Computed values

antiparallel MgCl2/PtS2 heterobilayer with AbC AcB stacking (MgCl2 on top), sites lettered from the bottom, anions in capitals, strained to a common lattice; DFT-LDA (remark: not checked against measurements); E_VBM − E_vac (top side): -6.247 eV; E_CBM − E_vac (top side): -4.527 eV
perovskite SrTiO3 with 1 Bi for Sr and 1 Sc for Ti in 8 formula units, one quasi-random cell, stress-free, space group R3, pseudocubic axes a ≤ b ≤ c; DFT-LDA (remark: not checked against measurements; omits the quantum motion that keeps real SrTiO3 non-polar; includes local shifts around the defects); mean Ti polar displacement along the a axis: 0.071 Å; polar displacement parallel to b averaged over titanium sites: 0.071 Å; mean Ti polar displacement along the c axis: 0.071 Å
Rh(PF3)(ads) → Rh(ads) + PF3(ads) on RhAl(110), mixed Al/Rh termination, Al(CH3) precoverage 4.0 nm⁻², 1.01 nm² cell; rev-vdW-DF2 (remark: this method missed its lab check on clean surfaces' barriers); ETS − EIS, with the adsorbed reactant as initial state: 0.93 eV; activation energy of the reverse reaction from the separately adsorbed products: 1.20 eV; coverage-induced shift of the transition-state energy from its clean-surface value, both relative to the gas phase: -1.37 eV
O dangling bond (backed by one Hf) with added H near the interface of amorphous HfO2 on monolayer WSe2, 1.3 Å into the amorphous HfO2 from interface 1; HSE06+D3(BJ) (remark: one site in one model; includes a wider rearrangement of the stack; the defect moves or rebonds away from this site; a lower structure may be missing; not checked against measurements); binding energy (positive if bound) relative to interstitial H 5.3 Å into the amorphous HfO2 (Fermi level at the VBM of monolayer WSe2): 2.06 eV
InAl3As4 [P-43m, #215], H interstitial (H_i), an ordered alloy; HSE (remark: a lower state may be missing); (+/−) defect level above the top of the valence band: 0.99 eV; (+/−) defect level below the bottom of the conduction band: 1.16 eV
MgZnSe2 [P-4m2, #115], In incorporated on the Zn sublattice (InZn), an ordered alloy; HSE (remark: a lower state may be missing; a further charge may be stable; this method missed its lab check); highest stable charge state: 1 e; minimum stable charge q_min: 0.00 e
SiHI2 on Si-terminated CoSi2(111) with 1.8 preadsorbed PF3 per nm², 1.12 nm² cell; r2SCAN+rVV10//rev-vdW-DF2 (remark: the same calculation in rev-vdW-DF2 missed its lab check on clean surfaces); E_form (ref. HI(g), SiH4(g), H2(g)): -2.91 eV
hydroxylated rutile SnO2(110) with 4.7 terminal OH and 4.7 bridging OH per nm², reaction O-H* + O-GaEt2* → (O)2GaEt* + C2H6 (later ligand exchange; following O-H* + GaEt3 → O-GaEt2* + C2H6; the grafted Ga is bonded to one O and one OH of the surface), 1.29 nm² cell; RPBE//r2SCAN+rVV10 (remark: r2SCAN+rVV10 missed its lab check on barriers; a lower path may exist; other bonds change too; sensitive to the slab's thickness); activation energy: 1.08 eV; reverse reaction barrier relative to the adsorbed product state: 0.80 eV
Ni(CO)4 on the Al/Ni-terminated (110) surface of NiAl; rev-vdW-DF2 (remark: this method missed its lab check); adsorbate binding energy (negative = attractive): -1.73 eV; formation energy relative to Ni(s), CH4(g), H2O(g) and H2(g): 6.43 eV
vacuum-separated HfO2 (001) slab containing 2 cation planes and constructed from the non-centrosymmetric orthorhombic structure (space group Pca2_1), polar axis c, with 2 H2O taken up on each face per 26 Å² cell; one-shot HSE06 on r2SCAN+rVV10 orbitals and geometries (remark: this method missed its lab check; it may have no barrier to the lower form; sensitive to the arrangement of H; only metastable; the k-mesh can miss a band edge); ionisation potential from the bulk valence band maximum at the positively polarised face: 6.24 eV; bulk-based ionization potential (IP) of the negative polar face: 6.63 eV
gaseous TaH2(GeH3)Cp2; ωB97X-D3(BJ); permanent electric dipole moment (μ): 5.37 D
rhombohedral barium metatitanate [R3m, #160], Mo interstitial (Mo_i), in the growth that favours it most, with chemical potentials relative to the elements of 0 eV for Mo; r2SCAN with HSE06 band edges (remark: a lower state may be missing; an unsure finite-size correction; the guest may have taken a host atom's site; not checked against measurements); E_f(q = +6, EF = E_VBM): -9.44 eV; E_f(q = +5, EF = E_VBM): -7.34 eV; E_f(q = +4, EF = E_VBM): -5.00 eV; formation energy (EF = Eg/2): 2.44 eV